Compound & Space group & Method & Remark & Maximum zone-center phonon frequency (no LO-TO splitting) [cm-1] \\
\hline
PtNiGeSi & Pm, #6 & PET-OMat-S (machine-learned potential) & without LO-TO splitting & 375 \\